LAK gives the (110) facet of LuYN2 in No. 123 (4.7 Å thick film) a valence band maximum below the vacuum level of 3.01 eV.
r2SCAN+rVV10 gives the (010) facet of SnPb4S3Te2 in No. 107 (12.5 Å thick film) a valence band maximum below the vacuum level of 3.98 eV.
PBE gives the (11-20) facet of GaInS3 in No. 161 (9.7 Å thick film) a valence band maximum below the vacuum level of 6.48 eV.
HSE06@PBE predicts that the (010) facet of LiSbSe2 in No. 8 (5.7 Å thick film) has a valence band maximum below the vacuum level of 5.38 eV.